Calculated properties

formula	case	method	remark	ε(+2/+1) relative to the valence band maximum of bixbyite In2O3 [eV]	ε(+1/0) relative to the valence band maximum of bixbyite In2O3 [eV]
O vacancy near the interface of amorphous Al2O3 on cubic bixbyite In2O3(001)	0.0 Å into the bixbyite In2O3 from interface 1, at a site bonded to 1 Al + 2 In	HISS	one site in one model; a metastable level in HSE06; not converged with the cell's size; the same calculation in HSE06 missed its lab check	3.29	2.54